Computed values

At the DFT-r2SCAN level, a Ga atom (bonded to 5 O; 2.84 Å from the defect) at interstitial H (charge -1; as a hydroxyl; nearest metals In at 2.4 Å, In at 2.5 Å, In at 2.6 Å, Ga at 2.8 Å and In at 3.1 Å) in amorphous In-Ga oxide (In:Ga = 2:1) (remark: such values missed their lab check; a learned potential made the glass; the structure isn't a minimum in HSE06; it may ionize in a larger cell; metals trap two of the electrons, and in HSE06 such forms are almost never as stable as charge +1) shows a ⁷¹Ga quadrupole coupling C_Q (eQV_zz/h) of 8.0 MHz and an EFG tensor asymmetry of 0.72. According to DFT-r2SCAN, a Ga atom (bonded to 4 O at 1.80 to 1.89 Å) (the lower in coupling of 2 such) in non-crystalline InGaZnO$_{4}$ (quenched structure 7, no defects) (remark: such values missed their lab check; a learned potential made the glass) has a ⁷¹Ga quadrupole coupling C_Q (eQV_zz/h) of -26.2 MHz and an EFG tensor asymmetry of 0.57. According to HSE06 on r2SCAN geometries, a Ga atom (bonded to 4 O; 2.76 Å from the defect) at an O vacancy holding one H (charge -1; as H on metal; the missing O was bonded to 3 Ga; nearest metals Ga at 1.7 Å, Ga at 1.9 Å, Ga at 2.3 Å, Ga at 3.4 Å and Ga at 3.6 Å) in non-crystalline Ga$_{2}$O$_{3}$ (remark: such values missed their lab check; a learned potential made the glass; metals trap two of the electrons, and in HSE06 such forms are almost never as stable as charge +1) has a ⁷¹Ga quadrupole coupling C_Q (eQV_zz/h) of 21.5 MHz. At the HSE06 on r2SCAN geometries level, a Ga atom (with a share of the trapped electrons; neighbours O at 1.86, 1.93 and 1.95 Å; nearest metal Ga at 2.50 Å; 1.68 Å from the defect) at an O vacancy (charge 0; the missing O was bonded to 2 Ga and 1 Zn; nearest metals Ga at 1.3 Å, Ga at 1.7 Å, Zn at 2.3 Å, Ga at 3.1 Å and Zn at 3.1 Å) in amorphous 1:3:6 indium-gallium-zinc oxide (remark: such values missed their lab check; a learned potential made the glass) shows a ⁷¹Ga quadrupole coupling C_Q (eQV_zz/h) of -25.2 MHz and an EFG tensor asymmetry of 0.17.